Calculated properties

HSE06 gives a substitutional tellurium impurity in Si-I (charge +1, spin 1/2, about Td symmetry, nucleus: Si with 4 Si at 2.35 to 2.36 Å, 5.76 Å from the atom with the most spin, mean of 12 alike) (remark: probably depends on the cell's size; sensitive to the k-mesh) a net spin on the atom (in its Voronoi cell) of 0.005 electrons, a net s spin on the atom (in its PAW sphere) of 0.002 electrons and a net p spin on the atom (in its PAW sphere) of 0.001 electrons.

DD-PBE0 on HSE06 geometries predicts that a copper interstitial defect in quartz (SiO2) (P3_221) (charge +2, spin 1/2, about C1 symmetry, nucleus: Si with 4 O at 1.57 to 1.69 Å, 2.76 Å from the atom with the most spin, the lower in isotropic coupling's size of 2 such) has a net spin on the atom (in its Voronoi cell) of 0.000 electrons.

PBEsol on HSE06 geometries gives Cr on Ga's site in β-Ga2O3 (C2/m) (charge +2, spin 1/2, on the Ga site with 4 O at a mean 1.84 Å, about Cs symmetry, nucleus: Cr with 4 O at 1.67 to 1.71 Å, part of the defect and with the most spin) a net spin on the atom (in its Voronoi cell) of 0.889 electrons.

HSE06 gives oxygen replacing carbon neighboring a silicon vacancy in 3C-SiC (3C polytype, charge +1, spin 3/2, about C3v symmetry, nucleus: Si with 4 C at 1.88 to 1.89 Å, 4.6 Å from the atom with the most spin, mean of 3 alike) (remark: a state with opposed spins is lower; not HSE06's ground state) a net spin on the atom (in its Voronoi cell) of 0.007 electrons, a net s spin on the atom (in its PAW sphere) of 0.001 electrons, a net p spin on the atom (in its PAW sphere) of 0.003 electrons and a net d spin on the atom (in its PAW sphere) of 0.001 electrons.